B3 AlP | rev-vdW-DF2 (remark: has imaginary modes) | minimum Al-P distance: 2.378 Å